## KHg2F6 (space group #155)
r²SCAN results
RMS Fermi velocity vF,rms: 4.48 10⁵ m/s
plasma energy along the a direction: 2.78 eV
plasma energy along the b direction: 2.78 eV
plasma frequency for light polarized along c: 2.78 eV